DFT results

Ba3Lu2S6 (I4/mmm) by PET-OMAD-S (machine-learned potential) → C44 7.72 GPa
WFe (Cmmm), -1% uniaxial strain along [001] by GGA-PBEsol → density of states N(E) averaged over approximately EF ± 0.4 eV 0.857 states/eV per atom, maximum site-projected spin moment 1.855 Bohr magnetons, energy relative to the unstrained structure 1.055 meV atom⁻¹, uniaxial normal stress (compression negative) -2.487 GPa
SnGe3 (P-4m2), +2% biaxial strain in the (110) plane by GGA-PBEsol → calculated band gap 0.00 eV
TiVSi2 (Immm, no. 71), uniaxially strained by +1% along [001] by GGA-PBEsol → longest Ti–neighbour distance in the first coordination sphere 2.805 Å, avg. transverse strain εT -0.482 %
Pb2FeHgO4 (P4/mmm, no. 123) by r²SCAN (remark: doubtful: it includes the strain energy of another functional's geometry) → E_form -1.05 eV/atom
LaNiInGa (Cmmm, no. 65) by MACE-MPA-0 (machine-learned potential) → VRH shear modulus G 35.11 GPa, Young's modulus E in the Hill approximation 89.70 GPa
HfTa2TiO8 (Cmm2, no. 35) by PET-OMat-S (machine-learned potential) → volume 12.0 Å^3/atom
Tl3ClBr2 (P-6m2, no. 187), +2.4% equibiaxial strain in (0001), other strain components zero by GGA-PBE → mh* (harmonic average over directions) 0.479 m_0, energy relative to the unstrained structure 3.936 meV atom⁻¹, mean in-plane stress (negative in compression) 0.722 GPa